According to DD-RSH-CAM, a calcium substitutional on barium in tetragonal perovskite BaTiO3 (remark: the perfect host is probably unstable at 0 K) has a distance from the Ca atom to its nearest neighbour, O (charge +2) of 2.40 Å, a displacement of the Ca atom from the lattice site (charge +2) of 0.43 Å, a distance from the Ca atom to its nearest neighbour, O (charge 0) of 2.41 Å and a displacement of the Ca atom from the lattice site (charge 0) of 0.43 Å.